Calculated properties

1. IrO2 (P42/mnm), Ti migration by the vacancy mechanism, on Ir's site, paired with a vacancy of Ir: RPBE on r²SCAN geometries (remark: not checked against measurements; a lower path may be missing; activation energies built on it missed their lab check) E_m along [001] 4.35 eV, upper bound on the migration barrier for three-dimensional diffusion 4.35 eV, energy of the highest solute–vacancy exchange transition state above the lowest-energy solute–vacancy pair 2.18 eV
2. cubic Sc2O3, Ti_i migration, path: the lowest for long-range travel, charge +2: DFT-HSE06 (remark: not checked against measurements) migration energy 2.13 eV, volume of migration, defined as +∂E_m/∂p 2.6 Å³
3. TiC (Fm-3m), W_i migration: optB86b-vdW on r²SCAN geometries (remark: not checked against measurements) E_m (3D) 2.03 eV, true interstitial energy above the ground-state configuration on a host lattice site 1.70 eV
4. diffusion of the Mo vacancy along the coincidence interface of tetragonal MoSi2(110) with Ti-terminated TiN(111), 4:9 lattice match, 0.1° rotation, strains of 0.9% and 0.6% in TiN: DFT-r2SCAN (remark: this method missed its lab check; an idealized interface) E_m along [-111] 4.21 eV, migration activation energy in-plane, at right angles to [-111] 4.21 eV, lowest activation energy for migration along the boundary minus that in the bulk -1.70 eV, migration barrier in the easiest direction minus the bulk's, plus the segregation energy -3.69 eV
5. IrAl (Pm-3m), vacancy-mediated Sn diffusion, substituting for Al, as a complex with a vacant Al site: optB86b-vdW on r²SCAN geometries (remark: not checked against measurements; an upper bound; activation energies built on it missed their lab check) E_m (3D) 1.99 eV, energy of the highest solute–vacancy exchange transition state above the lowest-energy solute–vacancy pair 1.88 eV
6. Ni2Si (Pnma), vacancy-mediated Ti diffusion, at a Ni lattice site with a paired Ni vacancy, cell axes ordered b < a < c: RPBE on r²SCAN geometries (remark: not checked against measurements; activation energies built on it missed their lab check) E_m along [010] 1.51 eV, in-plane (100) migration barrier, upper bound 1.74 eV, upper bound on the migration barrier for three-dimensional diffusion 1.74 eV, energy of the highest solute–vacancy exchange transition state above the lowest-energy solute–vacancy pair 1.09 eV
7. diffusion of the pair of substitutional Sn and a vacancy on Si sites in bulk C11b MoSi2: DFT-PBEsol (remark: not checked against measurements) E_m 0.86 eV
8. C-type Y2O3, Be_i migration, path: the lowest for long-range travel, charge +2: DFT-PBEsol (remark: not checked against measurements) migration energy 1.84 eV